crystal & theory & remark & energy barrier for the exchange mechanism with a surface atom [eV] \\
\hline
single Mo adatom on Cu(100) with Mn in a quarter of its top layer & RPBE & not checked against measurements; functionals disagree on its spin; the added element's arrangement is assumed & 0.677 \\